DFT results

At the r²SCAN level, NaBa4Sc2B8O18Cl3 (P42nm) shows a static permittivity of 9.5.

According to r²SCAN, with HSE06's ε∞, Gd₂O₃ (Pnma, orthorhombic) has a static permittivity of 23.2. As measured, Gd2O3 (Ia-3) has a static permittivity of 23.

According to r²SCAN, K2Be2Si3O9 (P21/c) has a static permittivity of 5.6.

According to r²SCAN, with HSE06's ε∞, Gd2Hf2O7 (Fd-3m) has a static permittivity of 35.0.